formula	case	method	remark	result
unsupported (100) slab of rutile TiO2 (space group P42/mnm) containing 6 cation layers	double-sided adsorption, 5 HF per side per (2×2) cell of 54 Å²	r2SCAN+rVV10	not checked against measurements	cation Bader charge averaged over cation layer 1 on both sides (layer 1 = outermost) 2.38 e; cation Bader charge averaged over cation layer 2 on both sides (layer 1 = outermost) 2.36 e; cation Bader charge averaged over cation layer 3 on both sides (layer 1 = outermost) 2.36 e
unsupported 6-cation-layer Hf0.5Zr0.5O2 (001) slab cleaved from the tetragonal P42/nmc phase	indexing cell: 3.6 × 3.6 × 5.2 Å, cation order: alternating Hf/Zr planes, H2O coverage: 4 per 26 Å² cell on each face	r2SCAN+rVV10	not checked against measurements; it may have no barrier to the lower form; some molecules are loosely bound and turn easily; sensitive to the arrangement of H; only metastable	layer-averaged cation Bader charge (cation layer 1, numbered from the side with the higher vacuum level) 2.67 e; layer-averaged cation Bader charge (cation layer 2, numbered from the side with the higher vacuum level) 2.68 e; layer-averaged cation Bader charge (cation layer 3, numbered from the side with the higher vacuum level) 2.68 e; layer-averaged cation Bader charge (cation layer 4, numbered from the side with the higher vacuum level) 2.68 e; layer-averaged cation Bader charge (cation layer 5, numbered from the side with the higher vacuum level) 2.68 e; layer-averaged cation Bader charge (cation layer 6, numbered from the side with the higher vacuum level) 2.67 e